Calculations on a sheet of ScTeCl (+2% uniaxial strain along a shortest lattice vector, other dimensions held) with PW91 yield a VBM depth below vacuum of 6.97 eV.

With PBE, we obtain for an isolated sheet of In2Ga4Se3S3 (+6% uniaxial strain along a shortest lattice vector, other dimensions held) (remark: doubtful) a VBM depth below vacuum of 5.87 eV.

Calculations on an isolated sheet of Sb2O2ClBr with LDA yield a VBM depth below vacuum of 7.17 eV.

Calculations on an isolated sheet of Sb3GaSe4Te2 (+1.5% biaxial strain in its plane) with PBE (remark: doubtful) yield a VBM depth below vacuum of 5.04 eV.

With LDA, we obtain for a sheet of SnGeSb4Se8 (remark: doubtful) a VBM depth below vacuum of 5.66 eV.

With PBEsol, we obtain for an isolated sheet of ordered W0.5Mo0.5Te2 a VBM depth below vacuum of 4.87 eV.

With rev-vdW-DF2, we obtain for an isolated sheet of SnSSe (+2.25% uniaxial strain in its plane, at right angles to a shortest lattice vector) a VBM depth below vacuum of 6.31 eV.

Calculations on a sheet of SnSiS2Se2 (+3% biaxial strain in its plane) with r2SCAN (remark: doubtful) yield a VBM depth below vacuum of 6.60 eV.

With PBEsol, we obtain for an isolated sheet of GeSb2SeTe3 (+1% biaxial strain in its plane) (remark: doubtful) a VBM depth below vacuum of 4.68 eV.

Calculations on an isolated sheet of mercury chloride HgCl2 (on the lattice of CdCl2) with PBEsol yield a VBM depth below vacuum of 7.46 eV.

With PBE+SOC, we obtain for an isolated sheet of Sc2Se2Te (+2.4% biaxial strain in its plane) a VBM depth below vacuum of 5.56 eV.

With LDA, we obtain for an isolated sheet of GeSe a VBM depth below vacuum of 4.38 eV.

With PBE, we obtain for an isolated sheet of zinc tin bromide ZnSnBr6 a VBM depth below vacuum of 7.18 eV.

Calculations on an isolated sheet of cesium fluoride CsF with WC yield a VBM depth below vacuum of 5.15 eV.

With r²SCAN+rVV10, we obtain for an isolated sheet of MnBiSbTe4 a VBM depth below vacuum of 4.84 eV.

Calculations on an isolated sheet of Bi2SeTe2 with HSEsol yield a VBM depth below vacuum of 5.86 eV.

Calculations on an isolated sheet of gallium sulfide GaS with r2SCAN yield a VBM depth below vacuum of 6.51 eV.

With LDA+U, we obtain for a sheet of NiClI (-1% biaxial strain in its plane) (remark: doubtful) a VBM depth below vacuum of 6.06 eV.

With PBEsol, we obtain for a sheet of CdTeMoO6 a VBM depth below vacuum of 7.99 eV.

Calculations on an isolated sheet of WSeTe (+0.5% biaxial strain in its plane) with LDA (remark: doubtful) yield a VBM depth below vacuum of 5.57 eV.

Calculations on a sheet of Bi3SbSe6 with PBE0@PBE yield a VBM depth below vacuum of 6.37 eV.

With PBE, we obtain for an isolated sheet of zirconium titanium tin sulfide ZrTiSn2S8 a VBM depth below vacuum of 6.65 eV.

Calculations on an isolated sheet of ZrPtS3Se with HSE03 (remark: doubtful) yield a VBM depth below vacuum of 6.55 eV.

Calculations on an isolated sheet of YGe2SbS5 with r2SCAN (remark: doubtful) yield a VBM depth below vacuum of 5.64 eV.